Calculated properties

crystal & system & theory & mean length of the stretching bonds [Å] \\
\hline
hydroxylated (101) face of α-cristobalite SiO$_{2}$ with 4.9 OH nm⁻² present as single silanols & band of the O-H stretch of weakly hydrogen-bonded OH bonded to Si (one mode per cell) at the reacting site before the step O-HfCl3* + tBuOH → O-HfCl2(OtBu)* + HCl (earlier: HfCl4 binds at O-H and loses Cl as HCl), 1.6 nm² surface cell & DFT (PBEsol) & 0.977 \\